Simulation summary

crystal, space group, functional, remark, WNbS2Te2–WNbSe2Te2 mixing energy (P3m1 endmembers as reference) [meV per atom]
Nb1 S1 Se1 Te2 W1, "P3m1, #156", r2SCAN+rVV10+SOC, doubtful: it includes the strain energy of another functional's geometry, 12.92
Nb2 S1 Se3 Te4 W2, "P3m1, #156", PET-OMat-S (machine-learned potential), doubtful: it includes the strain energy of another functional's geometry, 6.405